First-principles data

compound & method & remark & result \\
\hline
rhombohedral RbPrSe2(0001)/cubic Cu3VSe4(110), lattice match 2 & r2SCAN+rVV10 & - & work per unit area to separate the interface into two free surfaces 0.970 J/m²; smallest cross-interface atomic separation 2.30 Å; interface dipole barrier -2.82 eV \\
Pnma La2TiO5(100) on F-43m SiGe(110), fit 2 & r2SCAN+rVV10 with HSE06 band edges & - & valence band offset of the film with respect to the substrate -4.13 eV; conduction band offset of the film with respect to the substrate -0.0413 eV \\
Cr(110) on top of LiCl(001) & r2SCAN+rVV10 & this method failed a lab check: a work of adhesion's change between two substrates & reversible work per unit area to separate the interface into two free surfaces 0.520 J/m²; adhesion energy Wad (capped at twice the metal's surface energy) 0.516 J/m²; equilibrium wetting angle θeq 147 ° \\
Cu/Re & DFT (r2SCAN) & - & excess energy per unit interface area 1.16 J/m²; separation work per unit interface area 3.17 J/m² \\
rhombohedral TlSbTe2(10-14)/tetragonal Si3Ge(112) [diamond structure (110)] & r2SCAN+rVV10 & - & work per unit area to separate the interface into two free surfaces 1.23 J/m²; smallest cross-interface atomic separation 2.54 Å; interface dipole barrier -0.849 eV \\
monolayer GaSe on Ni(111) & r2SCAN+rVV10 with HSE06 band edges & this method failed a lab check: a barrier's change between two contacts, against spectra & barrier height ΦBn 0.893 eV; barrier height ΦBp 2.09 eV \\
F-43m YNiSb(100) on I-42m Cu2CdSiTe4(001) & r2SCAN+rVV10 with HSE06 band edges & - & valence band offset of the film with respect to the substrate 0.832 eV; conduction band offset of the film with respect to the substrate 0.0930 eV \\
Fm-3m Pd(100) on Fm-3m CaS(100) & r2SCAN+rVV10 with HSE06 band edges & this method failed a lab check: a barrier's change between two metals on one substrate & barrier height ΦBn 1.32 eV; barrier height ΦBp 2.07 eV \\
pyrochlore indium germanate & DFT (r2SCAN) & - & total magnetic moment per atom 0.0 μB/atom \\
P6/mmm NbB2(10-11) on F-43m SiC(110) & r2SCAN+rVV10 with HSE06 band edges & this method failed a lab check: a barrier's change between two metals on one substrate & barrier height ΦBn 1.01 eV; barrier height ΦBp 1.21 eV \\
hexagonal YGa2(10-11)/cubic AgI(110) & r2SCAN+rVV10 & - & smallest cross-interface atomic separation 2.53 Å; interface dipole barrier -0.377 eV \\
tetragonal Sn(100)/monoclinic NbTe2(20-1) & r2SCAN+rVV10 & - & work per unit area to separate the interface into two free surfaces 0.586 J/m²; smallest cross-interface atomic separation 3.28 Å; contact potential difference -0.933 eV \\